Relaxed structures from a DFT study of these cases:
- a regular Si-Si bond with added H near the interface of SiO2 on relaxed Si0.25Ge0.75(001)
- a regular Si-Si bond near the interface of SiO2 on relaxed Si0.25Ge0.75(001)

They can include metastable forms and reference structures, such as a clean host or a free molecule. Learned potentials proposed many of the starting structures, and made any amorphous part.

A periodic cell (Ge70H5O72Si66, charge -1), relaxed in r2SCAN:
213
Lattice="11.2212 0 0 0 11.2212 0 0.0683 0.5976 30.4881" pbc="T T T"
H 2.676 8.457 0.006
O 10.572 5.61 0.138
O 11.091 0.273 0.428
O 3.58 11.151 0.436
Ge 6.691 1.174 0.524
Ge 1.672 7.424 0.513
O 5.389 9.325 0.483
Si 6.604 6.338 0.607
H 3.035 3.089 0.73
Si 4.084 4.152 0.696
Si 0.927 1.467 0.794
Si 9.613 4.542 0.911
Si 10.049 10.317 0.88
Si 5.994 8.345 1.667
Si 2.758 0.401 1.809
Ge 5.693 2.938 1.946
Ge 2.888 5.825 1.914
Ge 0.093 8.619 2.001
Ge 8.326 0.169 2.068
Ge 11.05 3.062 2.094
Ge 8.252 5.846 2.266
Ge 4.363 7.263 3.239
Ge 4.192 1.592 3.346
Ge 1.596 10.028 3.306
Ge 1.428 4.427 3.364
Ge 9.85 7.245 3.445
Ge 7.006 9.823 3.351
Ge 9.72 1.606 3.503
Ge 7.033 4.242 3.549
Ge 0.04 0.136 4.739
Si 2.827 3.008 4.75
Si 2.943 8.605 4.713
Ge 5.577 11.307 4.727
Ge 5.564 5.74 4.78
Ge 0.01 5.778 4.819
Si 8.474 8.622 4.824
Si 8.426 2.95 4.962
Ge 1.437 1.595 6.13
Ge 1.485 7.228 6.115
Ge 7.058 7.166 6.138
Ge 6.994 1.505 6.191
Si 4.177 4.363 6.172
Si 9.838 4.372 6.218
Si 4.22 9.958 6.165
Si 9.855 9.984 6.17
Ge 2.838 0.151 7.546
Ge 5.631 8.585 7.543
Ge 0.023 2.977 7.57
Ge 5.588 2.969 7.558
Ge 2.825 5.776 7.561
Ge 8.445 5.765 7.586
Ge 0.036 8.599 7.553
Ge 8.463 11.355 7.577
Ge 4.202 1.577 9.007
Ge 9.839 1.575 9
Ge 7.042 4.338 8.997
Ge 1.436 4.361 8.999
Ge 4.223 7.193 8.983
Ge 9.832 7.199 8.998
Ge 1.449 9.974 9.007
Ge 7.052 9.954 8.993
Si 2.842 2.996 10.396
Si 8.467 2.972 10.388
Ge 11.212 5.74 10.4
Ge 5.605 5.754 10.388
Si 2.856 8.586 10.395
Si 8.435 8.591 10.391
Ge 5.635 11.375 10.401
Ge 11.241 11.374 10.421
Si 9.803 9.961 11.746
Ge 1.461 1.613 11.797
Ge 7.079 1.598 11.79
Si 9.818 4.331 11.782
Si 4.207 4.366 11.773
Ge 1.447 7.155 11.757
Ge 7.029 7.183 11.77
Si 4.237 9.963 11.76
Ge 8.42 5.727 13.148
Ge 11.179 8.544 13.09
Ge 11.241 3.01 13.22
Ge 5.653 3.053 13.164
Ge 2.821 5.716 13.207
Ge 5.588 8.573 13.19
Ge 2.905 11.39 13.153
Ge 8.48 11.367 13.188
Ge 1.389 9.961 14.418
Ge 4.337 1.608 14.585
Ge 9.839 1.603 14.637
Ge 9.834 7.09 14.556
Ge 4.137 7.188 14.635
Ge 7.082 9.92 14.583
Ge 1.446 4.342 14.733
Ge 6.995 4.46 14.686
Si 8.509 8.529 15.935
Si 2.662 8.598 15.917
Si 8.426 3.02 15.992
Ge 0.083 11.35 15.957
Ge 5.755 11.365 16.003
Si 2.884 2.876 16.056
Ge 11.24 5.82 16.139
Ge 5.561 5.922 16.146
Ge 3.767 10.371 17.036
Si 2.039 0.863 17.133
Si 10.311 9.514 17.113
Si 7.215 1.548 17.342
Si 0.836 7.838 17.254
Si 4.265 4.304 17.396
Si 7.059 7.39 17.426
Ge 9.899 4.214 17.493
H 10.918 3.172 17.984
O 8.417 0.9 18.297
O 7.734 6.282 18.401
Si 5.558 2.673 18.546
O 3.3 5.083 18.524
O 6.49 8.556 18.457
H 3.964 10.016 18.507
O 9.899 9.94 18.659
O 1.863 0.809 18.797
O 1.035 7.717 18.906
O 4.368 1.624 18.991
Si 8.885 5.515 19.233
Si 9.013 11.082 19.385
Si 2.93 1.595 19.73
O 0.892 5.237 19.677
Si 2.379 4.632 19.78
O 9.948 6.63 19.773
O 2.269 3.048 19.867
O 6.261 3.164 19.924
Si 0.328 6.728 19.976
Si 6.656 9.155 19.954
O 7.716 10.368 20.056
O 9.973 0.621 20.471
O 8.164 4.849 20.534
O 5.213 9.691 20.497
Si 6.728 4.257 20.999
O 7.136 7.988 20.992
O 5.575 5.392 21.055
O 3.195 1 21.193
O 2.977 5.123 21.187
O 3.987 7.499 21.279
O 0.669 7.205 21.476
Si 4.228 5.964 21.727
Si 4.428 8.986 21.738
Si 10.568 11.479 21.947
O 3.133 9.821 22.198
O 10.031 9.978 22.184
O 0.959 11.438 22.179
O 6.89 3.484 22.395
Si 2.567 11.337 22.38
Si 6.931 7.967 22.604
O 5.548 8.784 22.92
O 9.95 1.279 23.028
Si 0.515 6.941 23.061
O 6.865 6.455 23.153
O 11.011 5.526 23.344
O 4.223 5.821 23.336
O 8.162 8.623 23.363
Si 9.656 9.153 23.509
O 10.785 8.045 23.738
O 3.108 0.635 23.814
O 1.947 7.017 23.787
Si 6.604 3.034 23.916
O 5.248 2.174 24.033
O 7.781 2.031 24.377
Si 9.392 1.977 24.376
O 9.938 3.474 24.407
Si 3.205 6.313 24.503
Si 10.157 5.037 24.632
Si 7.159 5.911 24.66
O 6.563 4.405 24.796
O 8.763 5.835 24.798
O 9.592 10.08 24.794
Si 4.108 1.378 24.861
O 2.756 5.03 25.354
O 3.935 7.391 25.453
O 3.233 2.477 25.637
O 9.88 1.213 25.716
O 6.521 6.976 25.711
O 11.004 5.283 25.975
Si 10.221 10.882 26.01
O 4.762 11.587 25.956
O 0.608 10.659 26.087
Si 3.239 3.894 26.393
Si 5.194 7.592 26.457
O 5.243 9.165 26.858
O 4.685 4.25 27.006
Si 4.518 10.58 27.223
O 9.576 10.313 27.378
O 2.909 10.398 27.352
Si 1.425 10.991 27.458
O 1.326 1.363 27.637
O 2.224 3.806 27.621
Si 10.731 5.094 27.555
O 5.003 6.733 27.811
O 9.216 5.56 27.888
O 10.931 3.53 27.977
Si 5.219 5.174 28.23
Si 1.143 2.823 28.285
O 0.586 6.04 28.318
O 6.778 4.782 28.387
Si 10.312 9.753 28.712
O 0.638 10.279 28.681
O 5.033 11.17 28.656
O 10.404 8.151 28.811
Si 8.086 5.465 29.051
Si 0.2 7.077 29.514
O 4.383 4.895 29.563
O 7.649 6.903 29.673
H 7.463 2.333 29.781
O 1.413 2.727 29.854
O 9.494 10.335 29.966
O 8.708 4.502 30.222
Si 5.111 11.352 30.301

A periodic cell (Ge70H5O72Si66, charge -1), relaxed in r2SCAN:
213
Lattice="11.2212 0 0 0 11.2212 0 0.0683 0.5976 30.4881" pbc="T T T"
O 10.583 5.51 0.041
O 11.181 0.345 0.403
O 3.544 11.201 0.413
Ge 6.666 1.123 0.51
Ge 1.636 7.403 0.487
Si 7.819 7.401 0.479
H 5.55 5.717 0.595
O 5.185 9.264 0.559
Si 4.526 4.641 0.667
Si 10.093 10.396 0.8
Si 0.99 1.531 0.862
Si 9.617 4.553 0.942
Si 5.968 8.293 1.66
Si 2.775 0.401 1.837
Ge 5.654 2.918 1.894
Ge 2.811 5.779 1.902
Ge 0.079 8.651 1.949
Ge 8.338 0.153 2.037
Ge 11.019 3.059 2.13
Ge 8.351 5.951 2.283
Ge 4.306 7.263 3.215
Ge 4.206 1.597 3.346
Ge 7.039 9.781 3.326
Ge 1.582 10.025 3.293
Ge 1.415 4.396 3.386
Ge 9.687 1.591 3.509
Ge 7.024 4.301 3.453
Ge 9.942 7.28 3.497
Ge 0.035 0.14 4.733
Ge 5.554 5.76 4.737
Si 2.918 8.608 4.708
Ge 5.615 11.297 4.696
Si 2.841 3.003 4.76
Si 8.504 8.626 4.836
Si 8.405 3 4.909
Ge 0.06 5.793 4.858
Ge 1.439 1.591 6.127
Ge 7.062 7.165 6.116
Si 4.227 9.962 6.136
Ge 7.008 1.529 6.159
Si 4.194 4.378 6.161
Si 9.839 4.379 6.199
Ge 1.51 7.246 6.154
Si 9.866 9.994 6.181
Ge 2.849 0.147 7.535
Ge 5.593 2.968 7.544
Ge 5.638 8.59 7.523
Ge 8.472 0.155 7.564
Ge 0.022 2.981 7.557
Ge 2.849 5.781 7.571
Ge 8.446 5.768 7.573
Ge 0.033 8.605 7.569
Ge 4.206 1.579 8.998
Ge 9.848 1.579 8.998
Ge 7.05 4.334 8.986
Ge 1.44 4.364 8.989
Ge 4.244 7.2 8.985
Ge 9.828 7.199 8.998
Ge 1.461 9.975 9.006
Ge 7.058 9.965 8.974
Si 2.843 2.996 10.389
Si 8.474 2.972 10.384
Ge 11.216 5.741 10.395
Ge 5.619 5.752 10.386
Si 2.866 8.585 10.394
Si 8.433 8.597 10.381
Ge 0.029 11.375 10.418
Ge 5.64 11.377 10.393
Si 9.808 9.959 11.739
Ge 1.467 1.613 11.796
Ge 7.085 1.596 11.785
Si 9.825 4.33 11.778
Si 4.212 4.365 11.765
Ge 1.453 7.154 11.754
Ge 7.037 7.187 11.768
Si 4.245 9.964 11.756
Ge 8.429 5.727 13.143
Ge 11.182 8.541 13.088
Ge 11.244 3.007 13.217
Ge 5.656 3.05 13.159
Ge 2.826 5.712 13.204
Ge 5.591 8.57 13.189
Ge 2.909 11.386 13.15
Ge 8.486 11.363 13.184
Ge 1.394 9.956 14.419
Ge 4.341 1.604 14.58
Ge 9.846 1.597 14.635
Ge 9.838 7.085 14.557
Ge 4.144 7.183 14.635
Ge 7.088 9.915 14.581
Ge 1.449 4.338 14.73
Ge 7.002 4.46 14.678
Si 8.509 8.521 15.937
Si 2.666 8.59 15.919
Si 8.429 3.017 15.984
Ge 0.088 11.343 15.96
Ge 5.759 11.362 15.998
Si 2.884 2.867 16.051
Ge 11.245 5.814 16.14
Ge 5.571 5.918 16.145
Ge 3.774 10.363 17.036
Si 2.046 0.854 17.137
Si 10.315 9.502 17.108
Si 7.22 1.545 17.335
Si 0.841 7.829 17.262
Si 4.272 4.292 17.382
Si 7.065 7.383 17.443
Ge 9.904 4.203 17.49
H 10.923 3.159 17.974
O 8.429 0.892 18.275
O 7.744 6.269 18.409
Si 5.56 2.665 18.542
O 3.316 5.079 18.512
O 6.504 8.541 18.486
H 3.977 10.005 18.506
O 9.892 9.92 18.652
O 1.875 0.802 18.802
O 1.037 7.706 18.915
O 4.384 1.605 18.998
Si 8.894 5.497 19.238
Si 9.021 11.077 19.37
Si 2.944 1.585 19.735
O 0.909 5.218 19.664
Si 2.401 4.626 19.771
O 9.959 6.608 19.78
O 2.295 3.043 19.864
O 6.241 3.19 19.916
Si 0.339 6.703 19.98
Si 6.67 9.161 19.976
O 7.72 10.385 20.053
O 9.997 0.617 20.439
O 8.175 4.83 20.541
O 5.226 9.697 20.515
Si 6.723 4.271 20.997
O 7.165 8.018 21.035
O 5.605 5.439 21.051
O 3.196 0.999 21.205
O 3.005 5.125 21.174
O 3.986 7.513 21.286
O 0.682 7.147 21.49
Si 4.243 5.979 21.721
Si 4.431 8.995 21.753
Si 10.57 11.458 21.919
O 10.058 9.938 22.116
O 3.131 9.824 22.206
O 0.956 11.447 22.196
O 6.838 3.495 22.394
Si 2.566 11.34 22.394
Si 6.947 8.005 22.646
O 5.544 8.794 22.943
O 9.899 1.238 22.988
Si 0.521 6.903 23.077
O 6.899 6.493 23.2
O 4.241 5.824 23.329
O 11.04 5.491 23.411
O 8.159 8.704 23.41
Si 9.688 9.161 23.474
O 10.765 8.008 23.712
O 3.115 0.627 23.83
O 1.951 7.001 23.805
Si 6.57 3.042 23.916
O 5.173 2.256 24.073
O 7.694 1.954 24.322
Si 9.308 1.958 24.307
O 9.756 3.486 24.25
Si 3.214 6.282 24.501
Si 10.12 4.986 24.645
Si 7.186 5.923 24.699
O 9.757 10.146 24.711
O 6.619 4.403 24.811
Si 4.097 1.369 24.894
O 8.791 5.885 24.858
O 2.773 4.968 25.314
O 3.93 7.35 25.471
O 9.831 1.273 25.677
O 3.184 2.402 25.727
O 6.515 6.948 25.768
O 10.94 5.018 26.023
Si 10.283 10.967 25.96
O 4.82 11.58 25.953
O 0.676 10.887 26.078
Si 3.214 3.862 26.403
Si 5.176 7.562 26.489
O 5.238 9.139 26.869
O 4.667 4.213 27.014
Si 4.549 10.575 27.223
O 9.64 10.297 27.28
O 2.94 10.445 27.322
Si 1.473 11.059 27.487
O 2.194 3.86 27.629
Si 10.69 5.029 27.618
O 4.943 6.704 27.84
O 1.388 1.39 27.882
O 9.167 5.466 27.95
O 10.964 3.537 28.223
O 0.521 6.12 28.21
Si 5.156 5.141 28.251
Si 1.217 2.884 28.448
O 6.713 4.79 28.476
O 0.696 10.196 28.608
Si 10.341 9.787 28.651
O 5.049 11.123 28.678
O 10.33 8.191 28.865
Si 8.034 5.464 29.123
Si 0.16 7.086 29.473
O 4.289 4.824 29.579
H 7.41 2.265 29.743
O 7.634 6.937 29.656
O 9.576 10.562 29.823
O 1.611 2.885 30.004
O 8.601 4.53 30.34
Si 5.064 11.297 30.327
H 2.745 8.992 30.462

A periodic cell (Ge70H5O72Si66, net moment 1 μB), relaxed in r2SCAN:
213
Lattice="11.2212 0 0 0 11.2212 0 0.0683 0.5976 30.4881" pbc="T T T"
O 10.607 5.516 0.047
O 11.163 0.326 0.367
O 3.566 11.181 0.412
Ge 6.679 1.142 0.486
Ge 1.646 7.418 0.469
O 5.254 9.28 0.499
Si 7.613 7.159 0.648
Si 4.524 4.64 0.674
H 5.552 5.728 0.651
Si 0.996 1.495 0.829
Si 10.092 10.385 0.818
Si 9.682 4.498 0.912
Si 5.917 8.39 1.714
Si 2.782 0.389 1.822
Ge 5.653 2.912 1.884
Ge 2.801 5.782 1.883
Ge 8.346 0.182 2.029
Ge 0.107 8.657 1.955
Ge 11.062 3.024 2.121
Ge 8.461 5.825 2.352
Ge 4.296 7.239 3.216
Ge 4.197 1.6 3.339
Ge 7.053 9.832 3.343
Ge 1.597 10.036 3.301
Ge 1.422 4.399 3.383
Ge 9.702 1.598 3.513
Ge 7.001 4.267 3.476
Ge 9.965 7.301 3.508
Ge 0.045 0.146 4.74
Ge 5.607 0.098 4.709
Ge 5.57 5.769 4.75
Si 2.936 8.62 4.71
Si 2.845 3.009 4.759
Si 8.502 8.63 4.836
Si 8.417 2.996 4.922
Ge 0.071 5.795 4.861
Ge 1.447 1.6 6.131
Ge 7.07 7.175 6.127
Si 4.238 9.97 6.145
Ge 7.015 1.532 6.171
Si 4.198 4.379 6.161
Si 9.846 4.387 6.204
Ge 1.527 7.244 6.151
Si 9.873 9.998 6.179
Ge 2.853 0.155 7.539
Ge 5.601 2.976 7.549
Ge 5.644 8.598 7.532
Ge 8.479 0.157 7.569
Ge 0.029 2.988 7.561
Ge 2.859 5.783 7.576
Ge 8.455 5.774 7.579
Ge 0.047 8.608 7.563
Ge 4.213 1.585 9
Ge 9.855 1.585 9
Ge 7.056 4.343 8.991
Ge 1.447 4.369 8.992
Ge 4.251 7.205 8.989
Ge 9.841 7.205 8.997
Ge 1.465 9.982 9.007
Ge 7.065 9.971 8.98
Si 2.849 3 10.39
Si 8.478 2.978 10.384
Ge 11.223 5.746 10.397
Ge 5.625 5.759 10.39
Si 2.869 8.591 10.394
Si 8.443 8.602 10.382
Ge 0.034 11.381 10.42
Ge 5.646 11.384 10.395
Si 9.814 9.965 11.74
Ge 1.473 1.618 11.797
Ge 7.091 1.603 11.787
Si 9.83 4.335 11.777
Si 4.217 4.37 11.766
Ge 1.459 7.16 11.755
Ge 7.045 7.192 11.768
Si 4.249 9.97 11.755
Ge 8.434 5.731 13.144
Ge 11.187 8.545 13.087
Ge 11.249 3.012 13.217
Ge 5.662 3.056 13.158
Ge 2.83 5.717 13.203
Ge 5.597 8.576 13.187
Ge 2.915 11.391 13.15
Ge 8.49 11.368 13.183
Ge 1.398 9.961 14.416
Ge 4.347 1.61 14.579
Ge 9.849 1.603 14.634
Ge 9.844 7.09 14.556
Ge 4.147 7.189 14.632
Ge 7.093 9.921 14.58
Ge 1.454 4.344 14.729
Ge 7.006 4.465 14.679
Si 8.513 8.525 15.933
Si 2.67 8.596 15.915
Si 2.889 2.872 16.047
Si 8.434 3.022 15.984
Ge 0.089 11.347 15.954
Ge 5.762 11.367 15.996
Ge 11.248 5.817 16.139
Ge 5.57 5.921 16.142
Ge 3.778 10.369 17.03
Si 2.047 0.858 17.128
Si 10.317 9.507 17.106
Si 7.221 1.55 17.335
Si 0.844 7.835 17.26
Si 4.272 4.297 17.384
Si 7.065 7.384 17.435
Ge 9.909 4.205 17.49
H 10.93 3.16 17.968
O 8.428 0.895 18.273
O 7.743 6.266 18.395
Si 5.558 2.668 18.542
O 3.31 5.083 18.507
O 6.5 8.54 18.474
H 3.982 10.012 18.499
O 9.894 9.927 18.647
O 1.871 0.802 18.789
O 1.037 7.712 18.911
O 4.377 1.61 18.987
Si 8.892 5.502 19.234
Si 9.014 11.078 19.369
Si 2.937 1.588 19.725
O 0.904 5.227 19.661
O 2.284 3.045 19.849
Si 2.393 4.628 19.766
O 9.954 6.617 19.77
O 6.244 3.182 19.918
Si 0.334 6.712 19.975
Si 6.663 9.158 19.967
O 7.713 10.38 20.044
O 9.982 0.614 20.447
O 8.171 4.835 20.534
O 5.218 9.692 20.505
Si 6.723 4.268 20.994
O 5.597 5.43 21.048
O 7.157 8.011 21.023
O 3.188 0.999 21.193
O 2.998 5.118 21.171
O 3.977 7.508 21.276
O 0.669 7.161 21.486
Si 4.236 5.975 21.713
Si 4.424 8.99 21.741
Si 10.56 11.457 21.924
O 10.043 9.943 22.14
O 3.126 9.824 22.199
O 0.947 11.441 22.183
O 6.849 3.496 22.394
Si 2.556 11.338 22.378
Si 6.937 7.994 22.633
O 5.535 8.785 22.933
O 9.9 1.234 23.003
Si 0.508 6.91 23.071
O 6.888 6.481 23.187
O 4.234 5.826 23.324
O 11.021 5.496 23.394
O 8.148 8.683 23.406
Si 9.67 9.155 23.489
O 10.761 8.012 23.725
O 3.094 0.633 23.816
O 1.939 6.997 23.801
Si 6.568 3.038 23.911
O 5.173 2.244 24.059
O 7.694 1.96 24.335
Si 9.308 1.954 24.319
O 9.77 3.478 24.273
Si 3.206 6.287 24.491
Si 10.113 4.99 24.633
Si 7.173 5.917 24.685
O 9.704 10.118 24.749
O 6.6 4.4 24.809
Si 4.084 1.37 24.871
O 8.777 5.874 24.856
O 2.776 4.978 25.32
O 3.918 7.356 25.467
O 9.826 1.261 25.691
O 3.187 2.409 25.716
O 6.506 6.948 25.756
O 4.784 11.569 25.935
O 10.944 5.048 26.008
Si 10.25 10.949 25.98
O 0.642 10.833 26.102
Si 3.22 3.865 26.395
Si 5.169 7.567 26.471
O 5.225 9.141 26.869
O 4.671 4.211 27.021
Si 4.526 10.573 27.206
O 9.605 10.316 27.325
O 2.919 10.433 27.355
Si 1.446 11.042 27.498
O 2.201 3.853 27.625
Si 10.705 5.043 27.598
O 4.952 6.714 27.835
O 1.36 1.383 27.856
O 9.186 5.499 27.953
O 10.963 3.551 28.209
Si 5.162 5.154 28.24
O 0.543 6.122 28.206
Si 1.21 2.878 28.422
O 6.722 4.808 28.484
O 0.659 10.213 28.648
O 5.05 11.146 28.649
Si 10.312 9.772 28.674
O 10.319 8.172 28.872
Si 8.056 5.453 29.114
Si 0.175 7.086 29.46
O 4.309 4.85 29.584
H 7.432 2.293 29.729
O 7.65 6.93 29.693
O 9.518 10.449 29.898
O 1.606 2.863 29.982
O 8.63 4.519 30.326
Si 5.082 11.324 30.286
H 2.763 9.005 30.455

A periodic cell (Ge70H5O72Si66, net moment 1 μB), relaxed in r2SCAN:
213
Lattice="11.2212 0 0 0 11.2212 0 0.0683 0.5976 30.4881" pbc="T T T"
O 10.532 5.557 0.07
O 11.2 0.332 0.397
O 3.584 11.149 0.427
Ge 6.692 1.112 0.483
Ge 1.637 7.397 0.468
H 8.52 8.148 0.465
O 5.279 9.245 0.478
Si 3.94 4.051 0.689
Si 7.545 7.067 0.709
Si 1.035 1.507 0.831
Si 10.117 10.397 0.808
Si 9.674 4.476 0.932
Si 5.862 8.348 1.733
Si 2.808 0.394 1.83
Ge 5.666 2.902 1.86
Ge 2.799 5.771 1.889
Ge 8.354 0.16 2.029
Ge 0.112 8.653 1.951
Ge 11.09 3.028 2.126
Ge 8.461 5.775 2.401
Ge 4.281 7.219 3.232
Ge 7.049 9.804 3.337
Ge 1.598 10.039 3.298
Ge 4.228 1.586 3.352
Ge 1.418 4.406 3.414
Ge 9.709 1.593 3.503
Ge 6.985 4.252 3.495
Ge 9.968 7.29 3.51
Ge 0.043 0.14 4.74
Si 2.926 8.616 4.713
Ge 5.619 11.298 4.723
Si 2.852 2.995 4.76
Ge 5.56 5.754 4.766
Si 8.499 8.614 4.836
Si 8.414 2.975 4.924
Ge 0.061 5.789 4.885
Ge 1.449 1.589 6.132
Ge 7.068 7.163 6.135
Ge 7.023 1.513 6.182
Si 4.191 4.364 6.173
Si 9.834 4.373 6.212
Ge 1.526 7.239 6.161
Si 4.236 9.955 6.152
Si 9.872 9.988 6.178
Ge 5.642 8.586 7.54
Ge 2.853 11.367 7.543
Ge 0.03 2.978 7.563
Ge 5.604 2.963 7.554
Ge 2.857 5.774 7.585
Ge 8.449 5.761 7.588
Ge 0.046 8.603 7.568
Ge 8.484 11.365 7.578
Ge 4.212 1.576 9.004
Ge 9.858 1.576 9.005
Ge 7.052 4.332 9
Ge 1.443 4.361 8.998
Ge 4.25 7.194 8.998
Ge 9.839 7.197 8.999
Ge 1.465 9.976 9.012
Ge 7.064 9.961 8.986
Si 2.849 2.994 10.393
Si 8.479 2.969 10.389
Ge 5.624 5.75 10.398
Ge 11.221 5.739 10.401
Si 2.869 8.583 10.398
Si 8.443 8.594 10.386
Ge 0.037 11.375 10.427
Ge 5.646 11.376 10.4
Si 9.814 9.96 11.744
Ge 1.475 1.613 11.802
Ge 7.09 1.597 11.79
Si 9.829 4.329 11.782
Si 4.215 4.363 11.773
Ge 1.458 7.154 11.759
Ge 7.046 7.186 11.773
Si 4.248 9.963 11.76
Ge 8.434 5.725 13.147
Ge 11.188 8.541 13.091
Ge 0.029 3.008 13.221
Ge 5.661 3.05 13.163
Ge 2.829 5.712 13.208
Ge 5.597 8.571 13.19
Ge 2.916 11.386 13.155
Ge 8.491 11.364 13.187
Ge 1.398 9.958 14.42
Ge 4.347 1.606 14.584
Ge 9.849 1.6 14.638
Ge 9.845 7.085 14.558
Ge 4.146 7.185 14.635
Ge 7.092 9.918 14.581
Ge 1.454 4.34 14.735
Ge 7.005 4.462 14.681
Si 8.515 8.523 15.931
Si 2.67 8.594 15.918
Si 8.434 3.022 15.986
Ge 0.09 11.345 15.959
Ge 5.762 11.363 16
Si 2.891 2.87 16.053
Ge 11.249 5.815 16.143
Ge 5.571 5.92 16.144
Ge 3.776 10.367 17.035
Si 2.049 0.858 17.133
Si 10.318 9.504 17.107
Si 7.221 1.549 17.333
Si 0.846 7.833 17.262
Si 4.273 4.299 17.389
Si 7.065 7.39 17.431
Ge 9.906 4.208 17.494
H 10.923 3.162 17.977
O 8.432 0.894 18.267
O 7.744 6.279 18.398
Si 5.563 2.67 18.544
O 3.311 5.084 18.512
O 6.496 8.554 18.461
H 3.977 10.008 18.504
O 9.891 9.922 18.647
O 1.875 0.805 18.795
O 1.041 7.713 18.913
O 4.381 1.614 18.991
Si 8.892 5.512 19.234
Si 9.017 11.079 19.365
Si 2.941 1.592 19.73
O 0.902 5.228 19.665
Si 2.392 4.631 19.771
O 9.957 6.624 19.772
O 2.286 3.048 19.857
O 6.258 3.18 19.917
Si 0.337 6.715 19.979
Si 6.66 9.166 19.955
O 7.713 10.387 20.041
O 9.99 0.618 20.437
O 8.171 4.848 20.535
O 5.217 9.698 20.5
Si 6.725 4.274 20.991
O 5.589 5.425 21.039
O 7.153 8.011 21.001
O 3.196 1.004 21.198
O 2.991 5.127 21.177
O 3.98 7.513 21.276
O 0.672 7.165 21.489
Si 4.235 5.979 21.713
Si 4.428 8.995 21.74
Si 10.568 11.462 21.915
O 10.055 9.945 22.124
O 3.135 9.831 22.206
O 0.954 11.449 22.185
O 6.858 3.507 22.393
Si 2.563 11.345 22.384
Si 6.943 7.99 22.612
O 5.547 8.787 22.925
O 9.899 1.24 22.988
Si 0.525 6.926 23.078
O 6.891 6.475 23.159
O 4.24 5.83 23.325
O 11.054 5.509 23.418
O 8.162 8.668 23.378
Si 9.676 9.159 23.473
O 10.777 8.03 23.729
O 3.101 0.644 23.822
O 1.959 7.025 23.799
Si 6.576 3.051 23.91
O 5.18 2.258 24.05
O 7.705 1.977 24.337
Si 9.319 1.964 24.307
O 9.79 3.486 24.257
Si 3.215 6.296 24.492
Si 10.121 4.997 24.634
Si 7.18 5.926 24.661
O 9.681 10.135 24.723
O 6.6 4.414 24.808
O 8.783 5.882 24.828
Si 4.095 1.387 24.871
O 2.763 4.989 25.313
O 3.932 7.351 25.478
O 9.847 1.269 25.675
O 3.201 2.425 25.719
O 6.529 6.978 25.719
O 4.811 11.593 25.932
O 10.908 5.053 26.034
Si 10.255 10.951 25.951
O 0.648 10.813 26.056
Si 3.201 3.882 26.397
Si 5.201 7.583 26.456
O 5.245 9.159 26.844
O 4.632 4.245 27.053
Si 4.542 10.586 27.19
O 9.617 10.317 27.297
O 2.933 10.451 27.314
Si 1.451 11.034 27.452
O 2.156 3.853 27.605
Si 10.658 5.036 27.621
O 1.324 1.375 27.806
O 5.032 6.737 27.827
O 9.141 5.489 27.994
O 10.923 3.535 28.212
O 0.495 6.109 28.238
Si 5.173 5.18 28.256
Si 1.173 2.861 28.393
O 6.702 4.717 28.499
O 0.684 10.191 28.604
O 5.051 11.138 28.647
Si 10.327 9.791 28.65
O 10.295 8.195 28.881
Si 8.013 5.383 29.159
Si 0.131 7.093 29.477
O 4.315 4.998 29.609
H 7.444 2.251 29.721
O 7.513 6.808 29.777
O 1.6 2.836 29.943
O 9.565 10.532 29.855
Si 5.093 11.298 30.286
O 8.638 4.457 30.352
H 2.757 8.974 30.443
